Simulation summary

We ran r2SCAN on Ti3Nb2CN4 [R-3m, rhombohedral] and found that its logarithmic average phonon frequency ω_log in r2SCAN is 24.8 meV, its λL (clean limit, r2SCAN) is 44 nm, its coherence length ξ of the defect-free superconductor calculated with the r2SCAN functional is 20 nm, its superconducting gap variation over the Fermi surface (r2SCAN) is 31 % and its λ⟨ω²⟩ (r2SCAN) is 1259 meV². When the (2 1 1) surface of CdAsP [I212121, orthorhombic] is calculated with r2SCAN, the surface energy σ is 0.56 J/m^2.